HSE06 ΔSCF on r²SCAN+rVV10 geometries predicts that a surface O atom (bonded to 3 Al, and to C of the adsorbate; level with the adsorbate-free surface's top heavy atom) beside intact adsorbed CO2 on bare α-Al2O3(0001) (coverage 0.73 per nm²) has an O 1s BE (vs. E_vac of the adsorbate-free surface, one-point calibration to experiment) of 538.41 eV and a ΔEB(O 1s) relative to the substrate line of 3.18 eV.

transition-state theory on rev-vdW-DF2//r²SCAN+rVV10 gives the reaction Hf(NMe2)4 → C8H23HfN4* + H* (by C-H scission; Hf(NMe2)4 = tetrakis(dimethylamido)hafnium) at a full inhibitor layer of pyridine (bound by pyridine → C5H4N* + ½ H2; 4.7 per nm²) on clean W(110) (1.48 nm² surface unit cell, gas-phase pressure of 10 Pa) (remark: not checked against measurements; assumes that the H is carried off; the inhibitors move aside, over an unknown barrier; with estimated vibrations) a log10 of the net rate per site in s⁻¹ at 150 °C, ignoring competing reactions of -26.4, a log10 of the net rate per site in s⁻¹ at 250 °C, ignoring competing reactions of -22.7 and a log10 of the net rate per site in s⁻¹ at 350 °C, ignoring competing reactions of -20.1.

rev-vdW-DF2 on r²SCAN+rVV10 geometries gives a single N atom interacting with a perfect free-standing monolayer of 1H-WS₂ (remark: r2SCAN+rVV10 missed the one such barrier measured; bonds of the sheet break open; the atom probably desorbs more easily than it passes; a lower state that displaces an atom of the sheet isn't counted; partly strain, at r2SCAN+rVV10's lattice constant) a barrier to pass through the sheet from its deepest site of 1.45 eV.

r²SCAN ΔSCF on r²SCAN+rVV10 geometries gives a C atom (bonded to H and 2 C, and to 2 Ru of the surface) of intact adsorbed Ru(EtCp)2 on bare RuAl(110) (coverage 1.00 per nm²) (remark: not checked against measurements; partly dissociated, with a bond stretched by over 18%; at best metastable, as a reacted form is lower) a C 1s XPS chemical shift vs. C bonded to H, 2 C and Ru in the free Ru(EtCp)2 molecule (non-hydrogen neighbours at 1.43, 1.43 and 2.18 Å), after addition of the work function of the adsorbate-free surface of -0.54 eV, an initial-state part of the C 1s shift (relative to C bonded to H, 2 C and Ru in gaseous Ru(EtCp)2, 1.43, 1.43 and 2.18 Å from its heavy neighbours, after adding the adsorbate-free surface's work function) of 2.21 eV and a final-state (screening) part of the C 1s shift (relative to C bonded to H, 2 C and Ru in gaseous Ru(EtCp)2, 1.43, 1.43 and 2.18 Å from its heavy neighbours, after adding the adsorbate-free surface's work function) of -2.75 eV.

r²SCAN + harmonic transition-state theory gives oxygen vacancy near the a-SiO₂/a-InGaZnO₄ interface (5.9 Å into the amorphous SiO2 from interface 2, total charge 0, reaction: Si-Si + H2 → Si-H + H-Si) (remark: one path at one site in one model; may include a change elsewhere in the stack; only H's modes are counted; no tunnelling; not checked against measurements) a H/D KIE for the forward step at 125 °C of 1.6, a H/D KIE for the forward step at 400 °C of 1.8, a hydrogen-to-deuterium isotope effect on the backward reaction rate at 125 °C of 2.8 and a hydrogen-to-deuterium isotope effect on the backward reaction rate at 400 °C of 2.0.

scalar-relativistic LDA gives a single gas-phase pair of neutral Ag and Sb atoms (lowest state found, referenced to the free atoms) (remark: not checked against measurements) an interatomic potential at 0.8 Å of 660.2 eV, an interatomic potential at 0.9 Å of 415.0 eV, an interatomic potential at 1 Å of 267.6 eV, an interatomic potential at 1.1 Å of 173.2 eV, an interatomic potential at 1.2 Å of 110.8 eV and an interatomic potential at 1.3 Å of 70.38 eV.

DD-PBE0 on HSE06 geometries gives Li on Zn's site next to N on O's site in InGaZnO4 in P2/m (Ga and Zn ordered in rows, charge +3, spin 1/2, on the O site with 2 Ga and 2 Zn at a mean 1.99 Å, about C1 symmetry) a total spin population on the Ga atoms of 0.01 electrons, a total spin population on the In atoms of 0.01 electrons, a total spin population on the Li atoms of 0.03 electrons, a total spin population on the N atoms of 0.62 electrons, a total spin population on the O atoms of 0.33 electrons and a total spin population on the Zn atoms of 0.00 electrons.

PBE0-D3(BJ) on r²SCAN+rVV10 geometries predicts that one NO molecule in amorphous hydrogenated silicon carbonitride (a-SiCN:H) containing 21 at.% hydrogen (Si₄₆N₃₂C₂₆H₂₈ model) (lowest-energy interstitial site of one cell, centre 2.27 Å from the nearest pristine host atom, shortest contact with the host N···H 2.18 Å) (remark: not checked against measurements; the glass is a bond-switching model; the search can miss sites where the gas takes an electron or reacts; for the intact gas, which may also react with the glass; the gas is partly an ion, which semilocal DFT favours; another electronic state may be lower) has an insertion energy (from the gas phase, negative when bound) of -0.04 eV.

HSE06 hybrid DFT predicts that As on Si's site in Si2CN4 in Aea2 (remark: this charge state isn't settled) has a distance between As and its nearest neighbor N in the +1 charge state of 1.74 Å, an off-center displacement of As (charge state +1) of 0.04 Å, a distance between As and its nearest neighbor N in the -1 charge state of 1.91 Å, an off-center displacement of As (charge state -1) of 0.40 Å, a distance between As and its nearest neighbor N in the -3 charge state of 1.91 Å and an off-center displacement of As (charge state -3) of 1.08 Å.

r2SCAN meta-GGA predicts that sodium replacing cadmium at the intrinsic stacking fault on the (111) plane in CdTe in F-43m (in the q = -1 charge state) has a net atomic charge of Na from Bader analysis, site nearest the fault plane of 0.82 e, a distance between sodium and its closest atom, for Na on the site nearest the fault plane of 2.955 Å, a QTAIM charge of Na at a site remote from the fault of 0.82 e and a shortest bond length of Na in the bulk-like region away from the fault of 2.949 Å.

ωB97M-V//ωB97X-D3(BJ) predicts that the gas-phase dissociative electron attachment e⁻ + Ta(NtBu)F2 → TaF2⁻ + NtBu (remark: not checked against measurements; a ground state's spin is unsure) has a thermodynamic threshold energy at 0 K of 4.42 eV.

LC-ωPBE-D3(BJ)/SMD//B3LYP-D4 gives acid hydrolysis of the Si–N bond in the silicon nitride cluster model Si(NHSiH₃)(NH₂)₂-NH₂ by H₃O⁺ in aqueous solution (3 additional explicit water molecules, 1 M etchant, associative mechanism) (remark: this method missed its lab check; the change with temperature is unreliable; ωB97M-V's Si-N barriers are far below those from measured etch rates) a log10(k_Eyring/s⁻¹) per bond at 80 °C with 1 mol/L etchant of 8.7 and a log10(k_Eyring/s⁻¹) per bond at 160 °C with 1 mol/L etchant of 9.5.

r²SCAN+rVV10 predicts that the reaction Si-CH3 + HCl → Si-Cl + CH4 of one molecule with one Si-CH3 bond in amorphous hydrogenated silicon carbide (a-SiC:H) containing 42 at.% hydrogen (Si₄₀C₄₄H₆₀ model) (at one 1.88 Å bond picked for a low transition state and as typical, with the attacked Si bonded to 4 C, and the leaving C to 3 H and 1 Si at angles of 106°, 108° and 120° to the bond) (remark: the glass is a bond-switching model) has a ΔZPE of the pre-reaction complex (vs. free molecule + bare glass) of 0.08 eV and a change in zero-point energy on reaction, from the free gas and the empty glass to the reacted glass and the free by-product of 0.07 eV.

LAK predicts that F on N's site in a stack of monoclinic HfO2(010) between TiN(001) electrodes (in the electrode's outer plane at interface 1, at a site bonded to 5 Ti, 9.4×10¹³ per cm²) (remark: one site in one model; not checked against measurements) has an E_f at the electrode's EF (F₂ and N₂ molecule references) of -1.41 eV.

r2SCAN meta-GGA predicts that an In atom (bonded to 5 O at 2.06 to 2.27 Å) in amorphous InGaZnO_x (In/Ga/Zn molar ratio 1/1/2) (melt-quench model no. 2, without defects) (remark: such values missed their lab check, which had only other elements; a learned potential made the glass) has a QCC C_Q for In-115 of -150 MHz and a quadrupole asymmetry parameter η of 0.12.

rev-vdW-DF2 gives Mn on W's site in free-standing monolayer 2H-WS2 (remark: its spin or shape changed in this method; not checked against measurements) a formation energy when neutral (from α-Mn and bcc W) of 1.81 eV.

r²SCAN on HSE06 geometries predicts that Al on Hf's site next to interstitial H in monoclinic HfO2 in P21/c (charge +1, spin 1/2, about C1 symmetry, nucleus: Hf with 7 O at 2.01 to 2.29 Å, 2.13 Å from the atom with the most spin) (remark: a lower, rearranged state exists; the isotropic part lacks core polarization) has an isotropic hyperfine coupling constant of ¹⁷⁷Hf of -20.0 MHz and a dipolar ¹⁷⁷Hf hyperfine coupling constant T (A∥ = a_iso + 2T) of -0.73 MHz.

r²SCAN+rVV10 gives AbC CbA-stacked bilayer PtS₂ with antiparallel layer orientation (+2% in-plane biaxial strain, sites labeled bottom to top, uppercase for anions and lowercase for cations) (remark: not checked against measurements) an energy difference relative to the AbC AcB stacking configuration of 109.92 meV per unit cell and a distance from the top atomic plane of the lower layer to the bottom atomic plane of the upper layer of 3.741 Å.

rev-vdW-DF2//r²SCAN+rVV10 predicts that bis(ethylcyclopentadienyl)ruthenium adsorbed on a full inhibitor layer of butylamine (bound by BuNH2 → C4H10N* + ½ H2; 6.1 per nm²) on clean Cu(111) (lateral cell area: 1.48 nm²) (remark: not checked against measurements) has a non-dissociative adsorption energy (negative if bound) of -0.36 eV.

ωB97M-V//ωB97X-D3(BJ) predicts that the reactant complex of the gas-phase reaction Al(CH3CH(CH3)O)(CH3)2 + cyclo[NHSiH2NHSiH2] → Al(NHSiH2NHSiH2OCH(CH3)2)(CH3)2 (singlet; second reactant: a molecular model of a silazane ring of two Si; surface modeled: silicon nitride) (remark: not checked against measurements; a structure keeps a stray imaginary mode) has a H − H(separated reactants) at 298 K of -93.7 kJ/mol.

B2GP-PLYP-D3(BJ)//ωB97X-D3(BJ) predicts that the gas-phase reaction e + S(OH) → S⁺ + OH + 2e (remark: not checked against measurements) has a thermodynamic threshold energy at 0 K of 13.45 eV.

transition-state theory on RPBE predicts that a Ge adatom on Co(0001) (remark: the same calculation in r2SCAN+rVV10 missed its lab check on barriers; only a scale, as the barrier is under 3 kT) has a jump rate per path along the easiest diffusion direction at 25 °C of 5.7e+11 s⁻¹, a jump rate per path along the easiest diffusion direction at 100 °C of 6.5e+11 s⁻¹, a jump rate per path along the easiest diffusion direction at 250 °C of 7.5e+11 s⁻¹ and a jump rate per path along the easiest diffusion direction at 400 °C of 8.1e+11 s⁻¹.

rev-vdW-DF2 gives the splitting of CHNCH* into HCN* and CH* on the CoSi₂(111) surface with silicon as the outermost layer (remark: this method missed its lab check) an ETS − EIS, with the adsorbed reactant as initial state of 1.04 eV.

ωB97M(2)//PBE0-D3(BJ) gives the gas-phase reaction Pt(MeCp)(CH3)3 → Pt(MeCp)(CH3) + C2H6 (remark: not checked against measurements; a ground state's spin is unsure) a ΔH_rxn at 298 K of 108.2 kJ/mol.